## Ca2TiTaO6 [C2/m]
r²SCAN+U results
hole eff. mass (c direction): 1.9 mₑ
mh* along b: 2.3 mₑ

## YVS3 [Pnma]
DFT-r2SCAN results
mh* along b: 1.4 mₑ
hole eff. mass (c direction): 3.6 mₑ
hole eff. mass (a direction): 4.2 mₑ

## Cd3MnBr8 [R-3m]
r²SCAN+U+rVV10 results
hole effective mass mh* in the (001) plane: 2.0 mₑ
hole eff. mass (c direction): 1.8 mₑ

## BaInCl3 [P21/m]
r²SCAN+rVV10 results
mh* along b: 3.5 mₑ
hole effective mass mh* at 3° from the (100) normal: 4.1 mₑ
m* of holes at 3° from the c-axis: 8.9 mₑ